Within PET-OMat-S (machine-learned potential), Ge<sub>2</sub>Sc<sub>3</sub>SbSe<sub>4</sub>Te<sub>4</sub> (No. 21) (remark: doubtful: the cell and its end members may not have kept one structure) is found to have a ΔE<sub>mix</sub> vs. I-4m2 GeSc<sub>2</sub>Se<sub>2</sub>Te<sub>2</sub> and I-4m2 GeSb<sub>2</sub>Se<sub>2</sub>Te<sub>2</sub> of 12.41 meV per atom.